Within PBE0-D3(BJ) on r2SCAN+rVV10 geometries, the reaction Si-N + H2O → Si-OH + H-N of one molecule with one Si-N bond in amorphous Si2N2O (at one 1.75 Å bond picked as typical, with the attacked Si bonded to 4 N, and the leaving N to 3 Si at angles of 90° and 151° to the bond) (remark: the same calculation in r2SCAN+rVV10 missed its lab check on reaction energies; a learned potential made the glass) is found to have an energy of the product minus that of the free molecule plus the empty glass of 0.75 eV. The reaction PhSH → SPh* + H* (by S-H scission; PhSH = benzenethiol) on bare Mo(110) (1.12 nm² cell) was studied in r2SCAN+rVV10 (remark: not checked against measurements), where its final-state energy with products adsorbed, relative to reactants at infinite separation equals -5.61 eV. Al(CH2CHCH2)(CH3)(a) → Al(CH3)(a) + CH2CHCH2(a), RhAl(110), Al/Rh termination was studied in r2SCAN+rVV10//rev-vdW-DF2 (remark: this method puts whole depositions too far uphill), where its reaction energy for separately adsorbed reactants and products equals -0.49 eV. Within r2SCAN+rVV10, the reaction OH* + tBuCOOH → O2CtBu* + H2O (tBuCOOH = pivalic acid) on amorphous HfO2 surface bearing 6.7 OH groups per nm² (1.19 nm² supercell) (remark: not checked against measurements; one patch of a glass that a learned potential made; other bonds change too) is found to have a final-state energy with products adsorbed, relative to reactants at infinite separation of -1.78 eV, an overall energy change of reaction from isolated reactants to isolated products of -0.52 eV and a by-product desorption energy of 1.26 eV. the reaction Al(CH3)3* + ScI3* → Al(CH3)3I* + ScI2* on Al/Sc-terminated Al3Sc(111) was studied in rev-vdW-DF2 (remark: this method puts whole depositions too far uphill; an adsorbate has partly split), where its reaction energy for separately adsorbed reactants and products equals 1.01 eV. the Ru(PF3)(a) → Ru(a) + PF3(a) step on the Ru(0001) slab with a pre-existing O adlayer of 9.8 atoms per nm² (surface cell area 1.02 nm²) was studied in RPBE//rev-vdW-DF2 (remark: this method puts whole depositions too far uphill; the layer rearranges into a higher form than its reference, and a lower one may exist), where its reaction energy for separately adsorbed reactants and products equals 0.43 eV. Within rev-vdW-DF2, the reaction SiHF3* → SiF3* + H* on Si-terminated tetragonal WSi2(112) (remark: not checked against measurements) is found to have a reaction energy for separately adsorbed reactants and products of -1.08 eV. NH2* dissociation to NH* + H* over the hexagonal MoSi2(10-11) surface with Si termination was studied in rev-vdW-DF2 (remark: not checked against measurements), where its reaction energy for separately adsorbed reactants and products equals 0.14 eV. Within r2SCAN+rVV10//rev-vdW-DF2, the reaction Hf(CH3NCH2)(N(CH3)2)* → Hf(N(CH3)2)* + CH3NCH2* on Hf/N-terminated HfN(100) (remark: this method puts whole depositions too far uphill; the program warned about an electronic state) is found to have a reaction energy for separately adsorbed reactants and products of 1.28 eV. the elementary step *BOC(CH3)(CHC(CH3)(O)) → *acac + *B over Rh(211) (acac: acetylacetonate) was studied in RPBE//rev-vdW-DF2 (remark: not checked against measurements), where its reaction energy for separately adsorbed reactants and products equals 0.03 eV. the elementary step CHCHCHCCHCHO* + O* → CHCHCHCCHCO* + OH* on Ir(111) was studied in rev-vdW-DF2 (remark: not checked against measurements), where its reaction energy for separately adsorbed reactants and products equals -0.23 eV. C2H4(ads) → CH2CH(ads) + H(ads) on C54-TiSi2(131) (Si/Ti termination, a < b < c) was studied in r2SCAN+rVV10//rev-vdW-DF2 (remark: not checked against measurements), where its reaction energy for separately adsorbed reactants and products equals 0.04 eV. Within optB88-vdW//rev-vdW-DF2, the reaction AlCl2I* → AlClI* + Cl* on Al-terminated Al3Ti(110) (remark: this method puts whole depositions too far uphill) is found to have a reaction energy for separately adsorbed reactants and products of 0.17 eV. Within HSE06-D3(BJ)//r2SCAN+rVV10, the reaction PH3 → PH2* + H* (opening one of the surface's Si-Si bonds) on Si(100)-(2×1), with one Cl on each dimer atom (1.18 nm² cell) (remark: not checked against measurements) is found to have a final-state energy with products adsorbed, relative to reactants at infinite separation of 0.30 eV. The reaction RuCpEt(CO)2 → Ru(C5H5)Et(CO)* + CO (RuCpEt(CO)2 = dicarbonyl(cyclopentadienyl)(ethyl)ruthenium) at a full inhibitor layer of (dimethylamino)trimethylsilane (bound by SiMe3(NMe2) + H* → SiC3H9* + C2H7N; 0.7 per nm²) on SiOCH model surface of methylated a-SiO2 (2.8 Si-CH3/nm², 1.4 OH/nm²) (1.45 nm² supercell) was studied in HSE06-D3(BJ)//r2SCAN+rVV10 (remark: not checked against measurements; one patch of a glass that a learned potential made; the separated products may be too high; the slab may have a lower form), where its overall energy change of reaction from isolated reactants to isolated products equals 1.63 eV. Within optB88-vdW//rev-vdW-DF2, H scission step SiH2OC(CH3)(CHC(CH3)(O))* → SiHOC(CH3)(CHC(CH3)(O))* + H* on the Ni/Si termination of NiSi(111) (remark: not checked against measurements) is found to have a reaction energy for separately adsorbed reactants and products of -0.41 eV. Within rev-vdW-DF2, the reaction CH3N(CH2)CH3* → CH3N(CH)CH3* + H* on Ni-terminated δ-Ni2Si(100) (axes b < a < c) (remark: not checked against measurements) is found to have a reaction energy for separately adsorbed reactants and products of 0.47 eV. Ir(CH2CHCH2)(CO)3(a) → Ir(CH2CHCH2)(CO)2(a) + CO(a), IrAl(110), Al/Ir termination was studied in optB88-vdW//rev-vdW-DF2 (remark: this method puts whole depositions too far uphill), where its reaction energy for separately adsorbed reactants and products equals -0.86 eV. Within optB88-vdW//rev-vdW-DF2, the surface reaction AlH(CH3)2Cl(ads) + CoCl(ads) → AlH(CH3)Cl(ads) + Co(CH3)Cl(ads) on Al/Co-terminated CoAl(110) (remark: this method puts whole depositions too far uphill; the program warned about an electronic state) is found to have a reaction energy for separately adsorbed reactants and products of -0.21 eV. The reaction Sr-O + H2O → Sr-OH + H-O of one molecule with one Sr-O bond in glassy SrTiO3 (at one typical 2.59 Å bond of the attacked SrO7 unit, leaving-group O attached to 1 Ti and 3 Sr, its other bonds at 106°, 110° and 118° to this one) was studied in r2SCAN on r2SCAN+rVV10 geometries (remark: the same calculation in r2SCAN+rVV10 missed its lab check on reaction energies; a learned potential made the glass; other bonds change too; the search is unsure in glasses with a metal; the attacked bond doesn't fully break), where its energy of the product minus that of the free molecule plus the empty glass equals 0.22 eV. The reaction Si-CH3 + HF → Si-F + CH4 of one molecule with one Si-CH3 bond in organosilicate glass (SiCOH) with CH3/Si = 2/3 (Si27C18O45H54 model) (single typical site: bond length 1.83 Å, Si under attack with 3 O and 1 C neighbors, departing C with 3 H and 1 Si neighbors and angles to the bond of 110°, 110° and 113°) was studied in r2SCAN+rVV10 (remark: this method missed its lab check on reaction energies; the glass is a bond-switching model), where its overall reaction energy from the separated molecule and glass to the reacted glass and gaseous by-product (negative if exothermic) equals -1.54 eV. SiCl2CH3 dissociation into CH3 and SiCl2 on the Si-terminated (011) surface of PtSi (lattice axes b < a < c) was studied in RPBE//rev-vdW-DF2 (remark: not checked against measurements), where its reaction energy for separately adsorbed reactants and products equals -0.07 eV. Within r2SCAN+rVV10//rev-vdW-DF2, hydrogen transfer from adsorbed CH3C(CH2)CH2 to the N-terminated ε-TaN(10-11) surface to form adsorbed CH3C(CH)CH2 (remark: not checked against measurements) is found to have a reaction energy for separately adsorbed reactants and products of -0.82 eV. The reaction O-H* + Hf(NMe2)4 → O-Hf(NMe2)3* + HNMe2 (Hf(NMe2)4 = tetrakis(dimethylamido)hafnium) at a full inhibitor layer of butanethiol (bound by BuSH + OH* → C4H9S* + H2O; 3.1 per nm²), less one molecule per cell, on amorphous Ta2O5 with 4.7 OH per nm² (1.27 nm² cell) was studied in r2SCAN+rVV10 (remark: not checked against measurements; one patch of a glass that a learned potential made; other bonds change too; the slab has a lower form), where its final-state energy with products adsorbed, relative to reactants at infinite separation equals -3.55 eV and its overall energy change of reaction from isolated reactants to isolated products equals -1.67 eV. Within rev-vdW-DF2, RuCl4* + SiH3* → RuCl3* + SiH3Cl* on Ru/Si-terminated RuSi(110) (CsCl-type) (remark: this method puts whole depositions too far uphill) is found to have a reaction energy for separately adsorbed reactants and products of -0.32 eV. the dissociation of Mo(HCl)(NH2)Cl2* into Mo(NH2)Cl2* and HCl* on Mo/N-terminated β-Mo2N(001) was studied in r2SCAN+rVV10//rev-vdW-DF2 (remark: this method puts whole depositions too far uphill), where its reaction energy for separately adsorbed reactants and products equals 0.10 eV. Within ωB97M-V//r2SCAN+rVV10, the reaction N-H* + SiH2I2 → N-SiH2I* + HI on amorphous Si3N4, surface groups: 4.3 NH2/nm² + 4.3 NH/nm² (1.16 nm² supercell) (remark: not checked against measurements; its edge-sharing tetrahedra may be unusually reactive; one patch of a glass that a learned potential made; the slab has a lower form) is found to have an overall energy change of reaction from isolated reactants to isolated products of -0.40 eV. the reaction CH2OH* → CHOH* + H* on Al-terminated γ-TiAl(110) was studied in r2SCAN+rVV10//rev-vdW-DF2 (remark: not checked against measurements; the slab's lower magnetic state isn't used), where its reaction energy for separately adsorbed reactants and products equals -0.15 eV. the reaction PO* → O* + P* on Al-terminated θ-CuAl2(001) was studied in optB88-vdW//rev-vdW-DF2 (remark: not checked against measurements), where its reaction energy for separately adsorbed reactants and products equals -1.79 eV. the reaction Cu(acac)* → Cu* + acac* on Cu(111) (acac: acetylacetonate) was studied in rev-vdW-DF2 (remark: this method puts whole depositions too far uphill), where its reaction energy for separately adsorbed reactants and products equals 0.56 eV. the reaction CoCl2* + H* → CoCl* + HCl* on Co/Si-terminated CoSi(100) was studied in optB88-vdW//rev-vdW-DF2 (remark: this method puts whole depositions too far uphill), where its reaction energy for separately adsorbed reactants and products equals 1.39 eV. The reaction Zr-O + H2O → Zr-OH + H-O of one molecule with one Zr-O bond in glassy ZrO2 (for one representative 2.05 Å Zr–O bond, attacked Zr coordinated by 7 O, leaving O by 3 Zr, at 98° and 140° to the breaking bond) was studied in r2SCAN+rVV10 (remark: this method missed its lab check on reaction energies; a learned potential made the glass; other bonds change too; the search is unsure in glasses with a metal; the attacked bond doesn't fully break), where its energy of the product minus that of the free molecule plus the empty glass equals 0.10 eV.